Computed values

rhombohedral CuCa2O2I [R-3m]
functional: HSE
calculated least direct gap: 3.81 eV
calculated band gap with spin-orbit coupling: 3.16 eV
calculated least direct gap with spin-orbit coupling: 3.41 eV

triclinic In2CdSe3S [P1]
functional: r2SCAN+rVV10 shifted to the HSE06 gap
calculated onset above band gap: 0.04 eV
onset of direct absorption at 10 per μm: 3.08 eV
direct absorption at 589 nm: 2.0 per μm
efficiency of an ideal solar cell 0.5 μm thick by direct absorption: 21.5 %

hexagonal Al3PdGd3Ge2 [P-62m]
functional: r²SCAN
volume: 20.3 Å³ per atom

Ti5RuPd4 [P4/mmm]
functional: r²SCAN
mean interband ε2 from 800 to 2500 nm: 47

La2CoRh3As4 [P-4m2]
functional: r²SCAN
plasma frequency: 2.17 eV
rms Fermi velocity: 2.88 ×10⁵ m/s
resistivity times mean free path: 34.8 ×10⁻¹⁶ Ω m²
lowest plasma frequency: 1.57 eV
highest plasma frequency: 2.42 eV
resistivity times mean free path along best axis: 29.4 ×10⁻¹⁶ Ω m²

monoclinic V2CrO5 [Cc]
functional: r2SCAN+U
elastic constant (C11): 336 GPa
elastic constant (C12): 149 GPa
elastic constant (C13): 159 GPa
elastic constant (C22): 380 GPa
elastic constant (C23): 127 GPa
elastic constant (C33): 347 GPa

hexagonal Ga3MnHf2 [P63/mmc]
functional: r²SCAN
states at Fermi level with spin-orbit coupling: 0.45 per eV per atom

rhombohedral HfHSeBr [R3m]
functional: r2SCAN+rVV10
electron effective mass: 0.79 electron masses

triclinic PdTeICl [P-1]
functional: r2SCAN+rVV10
energy above hull: 15 meV/atom
cohesive energy: 2.90 eV/atom
density: 6.01 g/cm³
formation energy with spin-orbit coupling: -0.460 eV/atom

MgAl2S4 [I-4]
functional: r²SCAN
formation energy: -1.39 eV per atom

triclinic C10H15ClCuN2O2S [P-1]
functional: r2SCAN+rVV10
electrons per atom (filled shells, Cl 3p): 5.7
band centre from the valence band top (filled shells, Cl 3p): -2.16 eV

hexagonal LaCaTe2 [P63/mmc]
functional: r2SCAN+rVV10
band centre from the Fermi level (filled shells, Te 5p): -3.63 eV

Ba3Pd2Bi3 [Cmcm]
functional: r2SCAN+rVV10
states at Fermi level with spin-orbit coupling: 0.36 per eV per atom

orthorhombic ordered Ba0.625Sr0.375 [Pmm2]
functional: r²SCAN
bulk modulus: 10 GPa

orthorhombic AuSrBaSi3 [Fmmm]
functional: r²SCAN
wavelength (dip in reflectance): 730 nm
reflectance (dip in reflectance): 38 %

KInP2S7 [C2]
functional: r²SCAN
field gradient Vzz (K): 1.30 ×10²¹ V/m²
field gradient's asymmetry (K): 0.62
quadrupole coupling size (K): 1.90 MHz
highest NQR line (K): 1.01 MHz
field gradient Vzz (In): -2.40 ×10²¹ V/m²
field gradient's asymmetry (In): 0.20

orthorhombic Ir2La3Si2 [Cmcm]
functional: r²SCAN
shear modulus: 39.3 GPa
Young's modulus: 104 GPa
Poisson ratio: 0.32
density: 9.09 g/cm³
hydrostatic bulk modulus: 95.8 GPa
universal anisotropy index: 0.19

orthorhombic In2Cu2Mg [Pmmn]
functional: r²SCAN
reflectance (450 nm): 68 %
reflectance (550 nm): 60 %
reflectance (633 nm): 60 %
reflectance (650 nm): 61 %

SrRh2Ge [Cmcm]
functional: r²SCAN
width of hyperbolic range: 0.00 eV
mean interband ε2 from 800 to 2500 nm: 37

TiFeP [P21/m]
functional: r²SCAN
plasma frequency: 1.90 eV
rms Fermi velocity: 1.88 ×10⁵ m/s
resistivity times mean free path: 27.9 ×10⁻¹⁶ Ω m²
lowest plasma frequency: 1.55 eV
highest plasma frequency: 2.25 eV
resistivity times mean free path along best axis: 20.4 ×10⁻¹⁶ Ω m²

monoclinic SnLa4SbSe2 [P2/m]
functional: r2SCAN+rVV10
states at the Fermi level per eV per atom of its element (La 5d): 0.43
states at the Fermi level per eV per atom of its element (La 4f): 0.073
states at the Fermi level per eV per atom of its element (Sn 5s): 0.001
states at the Fermi level per eV per atom of its element (Sn 5p): 0.17
states at the Fermi level per eV per atom of its element (Sb 5s): 0.001
states at the Fermi level per eV per atom of its element (Sb 5p): 0.074

argyrodite-type TiAg8S6
functional: r2SCAN + spin-orbit coupling
valence spin splitting: 39 meV
valence spin splitting coefficient α: 0.32 eV Å
conduction spin splitting: 0.00 meV

triclinic C11H11F3N2O3S [P-1]
functional: r2SCAN+rVV10
formation energy: -0.43 eV per atom

monoclinic HgCu2SiTe3Se [Cm]
functional: r2SCAN+rVV10
bulk modulus: 59 GPa